DFT results

When Cd2Hg2S3Te in Pm is calculated with HSE06, the calculated widest band gap in the vicinity of the Fermi level is 0.421 eV and the calculated energy gap between occupied and unoccupied states is 0.421 eV.
When an Al atom occupying an In lattice site in In2GaAsSb2 in I-4m2 (1/10 substitution) is calculated with r2SCAN0, the calculated widest band gap in the vicinity of the Fermi level is 1.106 eV and the calculated energy gap between occupied and unoccupied states is 1.106 eV.
In experiments on undoped Zr3N4 (cubic (c-Zr3N4), I-43d), the band gap is 1.6 eV. When a neutral N monovacancy in c-zirconium(IV) nitride (28 atoms per supercell) is calculated with LDA, the calculated widest band gap in the vicinity of the Fermi level is 0.385 eV and the calculated energy gap between occupied and unoccupied states is 0.000 eV.
We ran mBJ on a neutral Zr vacancy in HfZrO4 in I41/a (24-atom cell) (remark: doubtful) and found that its calculated widest band gap in the vicinity of the Fermi level is 3.372 eV.
We ran DD-PBE0 on Rb2ThCl2I4 in C2/m and found that its calculated widest band gap in the vicinity of the Fermi level is 5.414 eV and its calculated energy gap between occupied and unoccupied states is 5.414 eV.
We ran sX-LDA on a F atom occupying an O lattice site in Fr2NiO2 in I4/mmm (1/10 substitution) (remark: doubtful) and found that its calculated widest band gap in the vicinity of the Fermi level is 1.496 eV.
We ran HSE06 on a neutral Se monovacancy (site 3 of 6) in Rb2ZnP2Se6 in P-1 (44 atoms per supercell) and found that its calculated widest band gap in the vicinity of the Fermi level is 2.499 eV and its calculated energy gap between occupied and unoccupied states is 2.499 eV.
When a neutral Mg monovacancy (site 1 of 2) in Ba2Mg2Sb3 in P-1 (28 atoms per supercell) is calculated with HSE06 (remark: doubtful: the moment doesn't fit the electron count, so bands are partly filled on this k-mesh), the calculated widest band gap in the vicinity of the Fermi level is 0.489 eV, the calculated energy gap between occupied and unoccupied states is 0.000 eV, the cell spin magnetic moment is 1 μB and the largest on-site spin moment is 0.205 μB.